Q: What does r²SCAN give for HfCo₄Ge₂ (P4₂/mnm)?
A: The magnitude of ms(Co) with SOC is 1.66 μ_B and the total spin magnetic moment with spin-orbit coupling is 6.27 μB per formula unit.